Pd$_3$Te$_2$Se$_2$ (Cm, #8)
functional: r²SCAN+D3(BJ)
density: 8.242 g/cm3
mean nearest-neighbor separation: 2.562 Å
mean nearest-neighbour (NN) distance of tellurium for a coordination number of 3: 2.624 Å
mean nearest-neighbour (NN) distance of selenium for a coordination number of 3: 2.527 Å

Cu4SnGeTe6 (Cm)
functional: DFT (r2SCAN)
density: 6.038 g/cm3
mean nearest-neighbor separation: 2.585 Å
unit-cell edge length a: 7.399 Å
b: 12.83 Å
length of lattice vector c: 7.399 Å
lattice angle β of the conventional cell: 108.4 °